{"compound": "polar orthorhombic (Pca21) HfO2 with Al on 6.25% of the cation sites and Mo on 3.12% of the cation sites", "system": "stress-free, one quasi-random Hf29Al2MoO64 cell, single domain, axis 1 the long one and 3 along the polarization as counted from fluorite", "method": "PBEsol", "remark": "not checked against measurements", "piezoelectric modulus e33 [C m⁻²]": -1.75, "piezoelectric modulus e31 [C m⁻²]": -2.63, "piezoelectric modulus e32 [C m⁻²]": -1.85, "piezoelectric modulus e15 [C m⁻²]": -0.45, "piezoelectric modulus e24 [C m⁻²]": 0.73}
{"compound": "elemental silicon", "system": "complex formed by gold at a substitutional site and selenium at a substitutional site (AuSi–SeSi), charge 0, spin 1/2, about Cs symmetry, nucleus: Si with 4 Si at 2.32 to 2.36 Å, 3.84 Å from the atom with the most spin, mean of 2 alike", "method": "HSE06", "remark": "sensitive to the k-mesh; the isotropic part lacks core polarization", "²⁹Si A-tensor principal component of least magnitude [MHz]": -17.2, "²⁹Si principal hyperfine coupling constant (intermediate in magnitude) [MHz]": -17.4, "silicon-29 hyperfine interaction along the principal axis of strongest coupling [MHz]": -24.9}
{"compound": "sp²-bonded a-BN", "system": "reaction B-N + HCl → B-Cl + H-N of one molecule with one B-N bond, at one 1.44 Å bond picked as typical, with the attacked B bonded to 3 N, and the leaving N to 3 B at angles of 110° and 119° to the bond", "method": "r²SCAN+rVV10", "remark": "the glass is a bond-switching model", "zero-point shift in the energy of the molecular precursor state at the bond (free gas and empty glass as reference) [eV]": 0.07, "zero-point energy correction to the reaction energy (relative to the free gas and the empty glass) [eV]": 0.17}
{"compound": "TiN(111), with a full layer of NH in the places of the next N", "system": "reaction N-TiI3* + NH3 → N-TiI2(NH2)* + HI (co-reactant's ligand exchange; following N-H* + TiI4 → N-TiI3* + HI; the grafted Ti is bonded to one N and two NH of the surface), 0.93 nm² cell", "method": "rev-vdW-DF2//r²SCAN+rVV10", "remark": "r2SCAN+rVV10 missed its lab check on barriers; a higher saddle may lie on the way; the reference surface isn't in its lowest form", "activation energy from the adsorbed state [eV]": 1.79, "transition state energy with respect to the isolated reactants [eV]": 1.06, "barrier for the back reaction out of an intermediate [eV]": 0.27, "overall energy barrier including desorption (largest rise from any state to a later one) [eV]": 1.94}
{"compound": "alpha-quartz SiO2", "space_group": "P3221", "system": "N on O's site next to interstitial F, net spin 1 μB at charge -1 and 0 μB at charge -2", "method": "HSE06", "remark": "it has rearranged away from the named sites; the pair isn't bound at some charges; one vibration describes it poorly; such values missed their lab check", "Huang–Rhys factor in charge state -1, starting from the geometry of charge state -2": 52, "effective vibrational energy ħΩ of the charge -1 state along the -1/-2 configuration coordinate [meV]": 26, "Huang–Rhys factor in charge state -2, starting from the geometry of charge state -1": 72, "effective vibrational energy ħΩ of the charge -2 state along the -1/-2 configuration coordinate [meV]": 30, "luminescence band width at 0 K for capture of an electron by the defect with charge -1 [eV]": 0.50, "free-to-bound emission linewidth at 0 K (hole capture in charge state -2) [eV]": 0.48}
{"compound": "Al2Sc", "space_group": "Fd-3m, cubic", "system": "freestanding (100) thin film (t = 0.5 nm), 5 atomic layers, both faces Al-terminated, 300 K, current along the more conductive in-plane <110> axis", "method": "PBEsol on rescaled r²SCAN geometries", "remark": "not checked against measurements", "conductance per unit width in the ballistic limit (Fermi energy shifted by -0.2 eV) [G₀/nm]": 3.70, "conductance per unit width in the ballistic limit (Fermi energy shifted by -0.1 eV) [G₀/nm]": 3.51, "conductance per unit width in the ballistic limit (Fermi energy shifted by +0.1 eV) [G₀/nm]": 2.72, "conductance per unit width in the ballistic limit (Fermi energy shifted by +0.2 eV) [G₀/nm]": 2.73}
{"compound": "amorphous phase of In-Ga-Zn-O with 1:4:1 cation stoichiometry", "system": "Ga atom (bonded to 4 O; 3.89 Å from the defect) at interstitial H (charge -1; as a hydroxyl; nearest metals Zn at 2.4 Å, Ga at 2.4 Å, Ga at 2.4 Å, Ga at 2.5 Å and Ga at 2.7 Å)", "method": "LAK on r²SCAN geometries", "remark": "such values missed their lab check; a learned potential made the glass; metals trap two of the electrons, and in HSE06 such forms are almost never as stable as charge +1; includes a lasting rearrangement of the glass", "⁷¹Ga NMR quadrupolar coupling parameter C_Q [MHz]": -20.9}
{"compound": "gallium(III) nitride", "system": "complex formed by lithium at the gallium position and manganese at the gallium position (LiGa–MnGa), charge -1, Cs symmetry, local vibrational mode: the highest of 7, mostly of atoms other than the defect's Li", "method": "r2SCAN", "remark": "may lie within the host's longitudinal optical band", "harmonic wavenumber ν̃ [cm^-1]": 765, "mode wavenumber in the harmonic approximation (one N 2.19 Å from the defect's Li labelled as ¹⁵N rather than ¹⁴N) [cm^-1]": 756}
{"compound": "a Si dangling bond (backed by two Si and one O) near the interface of HfO2 on Si(001)", "system": "0.6 Å into the Si from interface 2, the lower (001) face of Si against HfO2, total charge 0, reaction: Si-H + H2O → Si-OH + H2", "method": "r²SCAN+rVV10 + transition-state theory with a kT/h prefactor", "remark": "one path at one site in one model; not checked against measurements", "order of magnitude, log10(k/s⁻¹), of the forward rate with zero-point vibrational energy correction at 125 °C": -6.7, "order of magnitude, log10(k/s⁻¹), of the forward rate with zero-point vibrational energy correction at 400 °C": 1.5, "log10(k_reverse [s⁻¹]) at 125 °C, incl. ZPE": -19.4, "log10(k_reverse [s⁻¹]) at 400 °C, incl. ZPE": -6.0}
{"compound": "aluminium nitride", "system": "complex formed by magnesium at the aluminum position and a missing aluminum atom (MgAl–VAl), net spin 2 μB at charge 0 and 3 μB at charge -1", "method": "r2SCAN", "remark": "the spin is unsure; may be a broken-symmetry spin state; such values missed their lab check", "luminescence band width at 0 K for capture of an electron by the defect with charge 0 [eV]": 0.43}
{"compound": "alpha-Al2O3", "space_group": "R-3c", "system": "Ga on Al's site next to Zn on Al's site, charge +1, spin 1, about C1 symmetry, nucleus: O with 3 Al at 1.87 to 1.96 Å and 1 Zn at 1.92 Å, 2.76 Å from the atom with the most spin", "method": "PBEsol on HSE06 geometries", "remark": "HSE06, which gave the structure, may spread the hole too far", "¹⁷O A_iso [MHz]": -7.25, "¹⁷O anisotropic hfi parameter (A∥ − a)/2 [MHz]": -12.7, "¹⁷O C_Q [MHz]": -4.17, "spin-up minus spin-down electron count in the atom's Voronoi cell [electrons]": 0.156}
{"compound": "gas-phase ligand-exchange reaction WH2Br3 + BH3 → WH3Br2 + BH2Br", "method": "collision-limit rate theory on PBE0-D3(BJ)//ωB97X-D3(BJ)", "remark": "not checked against measurements; no saddle was found, and the real rate may be far lower; strong spin-orbit coupling is left out", "log10 of an upper limit on the rate constant (cm³ molecule⁻¹ s⁻¹) at 100 °C in the high-pressure limit": -12.6, "log10 of an upper limit on the rate constant (cm³ molecule⁻¹ s⁻¹) at 200 °C in the high-pressure limit": -11.7, "log10 of an upper limit on the rate constant (cm³ molecule⁻¹ s⁻¹) at 300 °C in the high-pressure limit": -11.1, "log10 of an upper limit on the rate constant (cm³ molecule⁻¹ s⁻¹) at 400 °C in the high-pressure limit": -10.7}
{"compound": "amorphous In-Zn oxide (In:Zn = 1:2)", "system": "O atom (bonded to 4 In at 2.13 to 2.27 Å), defect-free, quenched sample 3", "method": "r2SCAN", "remark": "such values missed their lab check; a learned potential made the glass", "¹⁷O quadrupolar coupling constant C_Q [MHz]": 1.80, "EFG asymmetry parameter η": 0.21}
{"compound": "β-Si3N4(0001) with 6.0 NH2 and 6.0 NH per nm²", "system": "band of the symmetric N-H stretch of NH2 bonded to Hf (2 modes per cell) at the reacting site after the step N-Hf(NH2)(NEtMe)2* + NH3 → N-Hf(NH2)2(NEtMe)* + HNEtMe (earlier: Hf(NEtMe)4 binds at N-H and loses NEtMe as HNEtMe, then NH3 replaces the grafted group's NEtMe with NH2, releasing HNEtMe), 1.5 nm² cell", "method": "rev-vdW-DF2", "remark": "such values missed their lab check in r2SCAN+rVV10; the product may have lower forms", "mean harmonic wavenumber weighted by IR intensity [cm^-1]": 3391}
{"compound": "amorphous In-Ga oxide (In:Ga = 1:2)", "system": "Ga atom (bonded to 4 O; 3.84 Å from the defect) at an O vacancy (charge 0; the missing O was bonded to 3 Ga; nearest metals Ga at 1.5 Å, In at 2.2 Å, Ga at 2.8 Å, Ga at 2.9 Å and Ga at 3.4 Å)", "method": "LAK on r²SCAN geometries", "remark": "such values missed their lab check; a learned potential made the glass", "⁷¹Ga NMR quadrupolar coupling parameter C_Q [MHz]": 17.0}
{"compound": "Pd at the coincidence-site-lattice interface Ru(0001)/β-Si3N4(0001)", "system": "one solute atom per 1.58 nm², matched at 25:3 surface cells, rotated by 30°, Si3N4 strained by 2.6% and 2.6%", "method": "RPBE", "remark": "not checked against measurements; an idealized interface, with no sites tried inside the Si3N4", "segregation energy at the preferred site with respect to the substitutional position in bulk Ru (negative = exothermic) [eV]": -0.83}
{"compound": "bare ruthenium (0001) substrate", "system": "band of the antisymmetric W-F stretch of F bonded to Ru and W (the lower in wavenumber of 2 such; one mode per cell) at the reacting site after the step WF6 → WF5* + F*, 1.0 nm² cell", "method": "PBEsol", "remark": "the product may have lower forms", "mean length of the bonds involved in the stretch [Å]": 2.019}
{"compound": "3C-carborundum", "space_group": "F-43m, cubic", "system": "nitrogen at an interstitial site (N_i), net spin 1 μB at charge +2 and 0 μB at charge +1", "method": "r2SCAN", "remark": "the spin is unsure; a lower electronic state was found; this method missed its lab check", "(+2/+1) defect level above the top of the valence band [eV]": 0.14, "(+2/+1) defect level below the bottom of the conduction band [eV]": 1.58}
{"compound": "H-adsorbed Nb(110) (θ = 13.0 H/nm², initially adsorbate-free surface)", "system": "reaction H(g) → H(surface), 0.92 nm² cell", "method": "r²SCAN+rVV10", "remark": "this method missed its lab check", "avg. reaction energy, zero to current coverage [eV]": -3.39}
{"compound": "tantalum metal", "space_group": "Im-3m, cubic", "system": "randomly distributed substitutional Ag on Ta sites, 3.0 per 100 lattice sites, atoms at rest, averaged over directions", "method": "LDA + Kubo-Greenwood on PBEsol geometries", "electrical resistivity in the T → 0 limit [μΩ·cm]": 13.6, "ratio of residual resistivity ρ_0 to defect content [μΩ cm per % of sites]": 4.5}
{"compound": "Si(SiH3)(OH)2-H + HF2⁻ + NH4⁺ (aq), Si-H bond cleavage (Si cluster)", "system": "3 further explicit waters, etchant at 1 mol/L, its parts already together, associative path", "method": "ωB97M-V/SMD//B3LYP-D4", "remark": "this method missed its lab check", "Gibbs free energy barrier at 25 °C (largest rise from the reactants or any preceding minimum) [kJ/mol]": 65.5, "per-bond log10 TST rate (rate in s⁻¹) for 1 M preassociated etchant at T = 25 °C": 1.3}
{"compound": "ordered Hf0.5Zr0.5O2", "space_group": "Pc, monoclinic", "system": "complex formed by aluminum at the zirconium position and tungsten at the hafnium position (AlZr–WHf), polar orthorhombic phase, Hf and Zr in alternate (001) planes, charge -1, spin 1, about C1 symmetry, nucleus: Zr with 7 O at 2.04 to 2.28 Å, 3.46 Å from the atom with the most spin", "method": "r²SCAN on HSE06 geometries", "remark": "not checked against measurements", "C_Q(⁹¹Zr) [MHz]": 21.8}
{"compound": "triniobium aluminide", "space_group": "Pm-3n, cubic", "system": "isolated [100] wire in vacuum, 0.59 nm in diameter,, 8 atoms per repeat, as Al2Nb6", "method": "RPBE on rescaled r²SCAN geometries", "remark": "not checked against measurements", "E − E_bulk per atom at 0 K [eV/atom]": 1.549, "excess energy normalized by the nominal surface area at 0 K [J m-2]": 2.04}
{"compound": "wurtzite-type ZnO(0001) layer contacted on both sides by grounded IrAl(110) electrodes", "system": "8 cation planes thick, CsCl-type IrAl strained to fit the film, abrupt single-domain model", "method": "LDA on r²SCAN+rVV10 geometries", "remark": "not checked against measurements; the electrode is strained by up to 6.5%; an electrode reconstructed; a band edge is near the Fermi level in r2SCAN+rVV10, so carriers may spill into the film", "E_z in the film (+z along the out-of-plane polarization) [MV/cm]": 1.6}